{"compound": "Cr(BF4)F", "space_group": "C2/c", "method": "r2SCAN+U", "stiffness matrix element C11 [GPa]": 21.0, "stiffness matrix element C12 [GPa]": 8.7, "stiffness matrix element C13 [GPa]": 14.3, "stiffness matrix element C22 [GPa]": 12.8, "stiffness matrix element C23 [GPa]": 3.1, "stiffness matrix element C33 [GPa]": 57.9}
{"compound": "Cd2K3O6Pu", "space_group": "#12", "method": "DFT (r2SCAN)", "shortest Pu–O distance [Å]": 2.16, "shortest Cd–O distance [Å]": 2.35, "shortest K–O distance [Å]": 2.67}
{"compound": "AgAuZn5", "space_group": "#123", "method": "DFT (r2SCAN)", "heat of formation [eV atom⁻¹]": -0.1}
{"compound": "AlB2O6Tl", "space_group": "#148", "method": "DFT (r2SCAN)", "electric field gradient (EFG) V_zz at boron nuclei [×10²¹ V/m²]": 2.80, "EFG asymmetry (B)": 0.00, "size of the B NMR quadrupolar coupling C_Q [MHz]": 2.75, "position of the highest-frequency peak in the boron NQR spectrum [MHz]": 1.38, "electric field gradient (EFG) V_zz at oxygen nuclei [×10²¹ V/m²]": -8.22, "EFG asymmetry (O)": 0.27}